When triclinic C₂₀H₁₅N₃O in P1̄ is calculated with r²SCAN+rVV10, the volume per atom is 9.6 Å3/atom. We ran r²SCAN+rVV10 on rhombohedral BaSn₄Sb₂ in R3̄m and found that its avg. Bader vol. (Ba) is 30.0 Å³, its avg. Bader vol. (Sn) is 28.6 Å³ and its avg. Bader vol. (Sb) is 40.6 Å³.